{"formula": "AsH₃ adsorbed on the clean β-Si₃N₄(0001) surface", "case": "coverage 0.67 × 10¹⁴ cm⁻², molecular state", "xc": "r2SCAN+rVV10", "remark": "the surface is metastable, as it has a lower form; at best metastable, as a reacted form is lower in r2SCAN+rVV10", "length of the shortest adsorbate-to-surface As-Si bond [angstrom]": 2.43, "largest change in As-H bond length on adsorption [angstrom]": -0.034}